Simulation summary

| compound | space group | system | theory | remark | result |
|---|---|---|---|---|---|
| rearranged configuration of a-SiO2 with free surface OH after HF adsorption at 2.8 molecules/nm² | - | removal of one surface atom as H2O(g), cell area 1.45 nm² | r2SCAN+rVV10 | not checked against measurements; a rebuilt layer, which a real surface needn't reach; an upper bound; one patch of a glass that a learned potential made | removal energy at the easiest site found, with any ligands taken from the surface 0.90 eV |
| CCCHCC on the (101) face of Al/Cu-terminated θ-CuAl2 | - | - | RPBE//rev-vdW-DF2 | the same calculation in rev-vdW-DF2 missed its lab check | formation energy with CH4(g) and H2(g) as reference states 10.00 eV |
| the first transition state in the aqueous cleavage of the Si-Si bond of SiF2-Si on an edge of a ten-atom cage cut from silicon and capped with H, as on a (100) face (a cluster model of silicon) by water (helped by NH3) | - | 3 further explicit waters, etchant at 1 mol/L, associative path; at this point: Si-O forms | B3LYP-D4/C-PCM | - | r(Si–Si_leaving) 2.346 Å; magnitude of the imaginary wavenumber 124 cm^-1; d(Si–O) of the forming bond 2.335 Å; entering group–reaction centre–leaving group angle 86 degrees |
| one Sc atom on a free-standing 1H-MoTe2 sheet with an O impurity on one Te site of the upper surface | - | - | rev-vdW-DF2 on r2SCAN+rVV10 geometries | the same calculation in r2SCAN+rVV10 missed its lab check; the highest hop lies on one face, not in the crossing | saddle-point energy for passing through, measured from the free-atom limit -1.39 eV; ΔETS for passing through the sheet (ref. adatom on pristine sheet) 0.33 eV |
| a-Al2O3 with F (reconstructed) | - | recoil ejection of Al from the surface, outward normal recoil of Al (3 Al-O, 1 Al-F surface bonds, depth 2.74 Å below the top atom), cell area 1.11 nm², 0 K | RPBE on r2SCAN geometries | not checked against measurements; a learned potential made the glass | vertical dissociation energy for removing a neutral aluminum atom at fixed geometry 15.42 eV |
| Al+V co-substituted HfO2 with the tetragonal P42/nmc structure (cation-site fractions: 9.38% Al, 9.38% V) | - | zero stress, one Hf26Al3V3O64 special quasirandom structure (SQS) | r2SCAN+rVV10 | the tetragonal cell is distorted, and is tetragonal only on average | mass density 9.310 g/cm3; effective polar-mode frequency 266 cm^-1 |
| reaction chd* → cyclo[CH2CHCHCHCHCH]* + H* on Ir(111) precovered with 1.9 (MeCp) per nm² | - | 1.61 nm² cell, chd: 1,3-cyclohexadiene | rev-vdW-DF2 | this method missed its lab check on clean surfaces' barriers; any barrier to entering the layer is left out | transition-state level on the energy profile, with the gas-phase reactant as zero -1.53 eV |
| monoclinic HfO2 | - | Mg_Hf–In_Hf center, energetically preferred configuration in each charge state | DD-r2SCAN | the pair may not be bound; not checked against measurements | relaxation volume for q = -3, EF at the VBM 8.2 Å^3; relaxation volume for q = -3, EF at the CBM 4.5 Å^3; strain derivative of the defect formation energy, dE_f/dε, for biaxial tension in the (001) plane, q = -3, EF at the VBM -130 meV/%; formation energy change per unit tensile strain under [100] uniaxial stress, q = -3, EF at the valence band maximum -164 meV/% |
| a-InGaZnO4 (cooling rate 3 K/ps) | - | O atom (bonded to 2 In and 1 Ga; 2.50 Å from the defect) at an O vacancy holding one H (charge -1; as H on metal; the missing O was bonded to 2 In and 2 Zn; nearest metals In at 1.7 Å, Zn at 1.9 Å, In at 2.1 Å, Zn at 2.4 Å and Ga at 3.4 Å) | r2SCAN | not checked against measurements; a learned potential made the glass; it may ionize in a larger cell; metals trap two of the electrons, and in HSE06 such forms are almost never as stable as charge +1; without the cell's charged background, about 0.2 eV higher per unit of positive charge; with the core hole its sign may differ | O 1s binding energy shift in the initial-state approximation, relative to the O mean in the pristine film -0.32 eV; initial-state ΔBE(O 1s) vs. the same atom without the defect -0.10 eV |
| adsorbate-free Rh(111) | - | band of the rock of CH3 bonded to N (the 3rd highest in wavenumber of 3 such; one mode per cell) at the reacting site after the step SiMe3(NMe2) → SiMe3* + NMe2*, simulation cell of 1.0 nm² | r2SCAN+rVV10 | not checked against measurements; the product may have lower forms | IR band intensity per simulation cell (electric field along the surface normal) 0.0 km/mol |
| interstitial O in amorphous In-Ga-Zn oxide (In:Ga:Zn = 2:1:3) | - | at a site where it rests at charge 0 as a peroxide ion, with O bonded to Ga at 1.91 Å, In at 2.38 Å, and O bonded to Zn at 2.01 Å, Zn at 2.02 Å, Zn at 2.15 Å | HSE06 (relaxed in HSE06) | a learned potential made the glass; not checked against measurements, and a related check on crystals missed; one site in one model; includes a lasting rearrangement of the glass | trap level Et − Ev (−1/−2) 0.77 eV |
| bare Ru(0001) substrate | - | ordered monolayer of the carboxylic acid C12H25NO2 (R-COOH → RCOO* + ½ H2, R = 11-aminoundecyl), 3.97 molecules per square nanometre, with 1 in the computational cell | BEEF-vdW on rev-vdW-DF2 geometries | not checked against measurements | monolayer formation energy per molecule from the uncoated substrate and the vapor (negative values favorable) -1.83 eV; work function of the bare surface 5.23 eV |
| clean MgO(100) | - | ligand transfer O* + GeF4 → O-GeF3* + F*, which hands F to a top Mg atom (originally bonded to 5 O), cell area 1.41 nm² | RPBE//r2SCAN+rVV10 | not checked against measurements; a lower path may exist; the saddle may be that of another motion | reaction barrier with respect to the adsorbed reactant 1.66 eV; apparent activation barrier relative to the separated reactants 0.53 eV; activation energy of the reverse reaction 0.04 eV |
| gaseous CoCl2 | - | name: cobalt dichloride | G0W0@ωB97X-D3(BJ)//ωB97X-D3(BJ) | not checked against measurements | electron binding energy of occupied level 7, numbered downward from the highest with degenerate levels taken together 12.8 eV; electron binding energy of occupied level 8, numbered downward from the highest with degenerate levels taken together 13.0 eV; electron binding energy of occupied level 9, numbered downward from the highest with degenerate levels taken together 14.8 eV; electron binding energy of occupied level 10, numbered downward from the highest with degenerate levels taken together 14.9 eV; electron binding energy of occupied level 11, numbered downward from the highest with degenerate levels taken together 15.8 eV; electron binding energy of occupied level 12, numbered downward from the highest with degenerate levels taken together 15.9 eV |
| wurtzite GaN | - | F_i–Zn_Ga center, charge 0, C1 symmetry, local vibrational mode: the highest of 2, mainly a stretch of N-F | r2SCAN | the structure may be metastable in r2SCAN; may lie within the host's longitudinal optical band | wave number within the harmonic approximation 766 cm^-1; harmonic vibrational frequency (72-site supercell, single k-point) 771 cm^-1; harmonic frequency ω with nitrogen-15 substituted for one nitrogen-14 atom at a distance of 1.52 Å from the defect's fluorine 759 cm^-1 |
| monoclinic O2Zr | - | Ag_Zr defect, charge -2, spin 1/2, about C1 symmetry, nucleus: O with 4 Zr at 2.12 to 2.28 Å, 4.49 Å from the atom with the most spin | r2SCAN on HSE06 geometries | - | CQ(¹⁷O) -0.74 MHz; spin-up minus spin-down electron count in the atom's Voronoi cell 0.014 electrons |
| solid Bi(C5H9O)3 (C5H9O has SMILES CC(C)=CC[O-]) | - | molecules joined by long bonds, space group P21/c, 4 formula units per primitive cell | rev-vdW-DF2 | the crystal's bond lengths may be wrong, to judge by measurements | mean Bi-O bond length 2.242 Å; shortest intermolecular O···O distance 2.74 Å; smallest intermolecular C–H separation 2.72 Å; shortest intermolecular H···H distance 2.24 Å; smallest intermolecular Bi–O separation 2.47 Å |
| rutile SnO2 | P42/mnm | Al on Sn's site next to Ta on Sn's site, charge +1, spin 1/2, about Cs symmetry, nucleus: Ta with 6 O at 1.92 to 2.06 Å, part of the defect, 4.7 Å from the atom with the most spin | DD-PBE0 on HSE06 geometries | transition-metal guests' couplings missed their lab check; the isotropic part lacks core polarization | ¹⁸¹Ta anisotropic hyperfine parameter b (A∥ = a + 2b) 0.08 MHz |
| indium gallium oxide (amorphous, 1 In per 2 Ga) | - | In atom (bonded to 5 O; to 6 O without the defect; 3.50 Å from the defect) at an O vacancy (charge +2; the missing O was bonded to 1 In and 2 Ga; nearest metals Ga at 2.1 Å, Ga at 2.4 Å, Ga at 2.8 Å, In at 3.2 Å and Ga at 3.4 Å) | r2SCAN | not checked against measurements; a learned potential made the glass; includes a lasting rearrangement of the glass; without the cell's charged background, about 0.2 eV higher per unit of positive charge; with the core hole its sign may differ | In 1s binding energy shift in the initial-state approximation, relative to the In mean in the pristine film 0.39 eV; initial-state ΔBE(In 1s) vs. the same atom without the defect 0.21 eV |
| free monolayer of h-BN | - | one impact of a neutral 25 eV H atom, polar angle 0°, aim 0.1 Å from highest B, trajectory clearing a top B by 0.10 Å and a top N by 1.38 Å, T_slab = 0 K, depth origin at the host's highest atom, positive downward | r2SCAN molecular dynamics | one trajectory, not a mean | ΔE_pot(t = 5.7 fs) 1.10 eV; ΔE_pot(t = 6.7 fs) 0.80 eV; ΔE_pot(t = 7.8 fs) 1.21 eV; ΔE_pot(t = 49.2 fs) 2.21 eV; ΔE_pot(t = 131.7 fs) 2.85 eV |
| a Si dangling bond (backed by three O) near the interface of SiO2 on Si(001) | - | 3.1 Å into the amorphous SiO2 from interface 1, total charge 0, reaction: Si• + NH3 → Si-NH2 + H | r2SCAN+rVV10 | one path at one site in one model; the bonds that change differ from those named; the products have a lower arrangement; not checked against measurements | final-state energy on the reaction path, measured from the unreacted neutral dangling bond and isolated NH3 -0.58 eV |
| diamond cubic Si | - | O_i–N_Si center, spin-polarized, total moment 1 μB at charge state 0 and 0 μB at charge state -1 | r2SCAN | such barriers missed their lab check, and real ones can be far lower | electron capture barrier Eb (classical, CCD, initial charge state q = 0) 0.02 eV; Eb (Marcus), electron capture, q = 0 0.03 eV; Marcus barrier for hole capture in charge state -1 0.39 eV |
| Ga2O3 in the amorphous state | - | Ga atom (bonded to 4 O; 3.02 Å from the defect) at an O vacancy (charge +2; the missing O was bonded to 3 Ga; nearest metals Ga at 2.2 Å, Ga at 2.5 Å, Ga at 2.5 Å, Ga at 3.0 Å and Ga at 3.6 Å) | LAK on r2SCAN geometries | such values missed their lab check; a learned potential made the glass | quadrupole interaction constant C_Q of the ⁷¹Ga nucleus -14.4 MHz |
| clean, dimerized Si0.5Ge0.5(100) with p(2x2) dimer buckling | - | F atom (bonded to C; one of 6 alike) of intact adsorbed hexafluorobutadiene, surface coverage 0.82 nm⁻² | HSE06 ΔSCF on r2SCAN+rVV10 geometries | not checked against measurements; one random arrangement of the alloy | EB(F 1s) minus mean EB of the 6 F bonded to C in gaseous C4F6 -3.23 eV |